r2SCAN run on Sr2Rh3Cu (#166) finished: density = 8.07 g/cm3, decomposition energy ΔE_d (compound minus competing phases) = -6 meV/atom, E_coh = 4.22 eV/atom, electronic density of states at the Fermi level N(E_F) = 0.60 per eV per atom
r2SCAN run on Sb3AsS6 (Pmc21) finished: modulus of elasticity in shear = 13 GPa, Young's modulus = 31 GPa
HSE06 run on CaTi(BO3)2 (R-3) finished: theoretical smallest direct gap = 4.91 eV
r2SCAN+U run on Zn2FeTi2Sb(PO4)6 (#1) (remark: the magnetic order is undecided) finished: largest atom-resolved magnetic moment = 3.44 μB, magnetization = 0.13 T, energy by which FM order is favored over the best competing order = 0.0 meV per magnetic atom